[EV93] MgAl2Se4 (space group #82), As(Se), 1-in-20 replacement: net μ_spin per cell = 0.993 Bohr magnetons, largest on-site spin moment = 0.376 Bohr magnetons
[hybrid DFT (HSE06)] Pd4Ag (space group #166), (10-11) surface, film thickness 4.8 Å (remark: doubtful): density of states N(E) averaged over approximately E_F ± 0.2 eV = 0.696 states/eV per atom
[DFT (r2SCAN)] ScFe2CP (space group #63), Zr(Sc), 1-in-6 replacement: substitutional energy = 0.02 eV
[DFT (r2SCAN)] TaIr (space group Pmma), V substituting for Ir (site 2 of 2), 16.7% V: density of states N(E) averaged over approximately E_F ± 0.4 eV = 0.673 states/eV per atom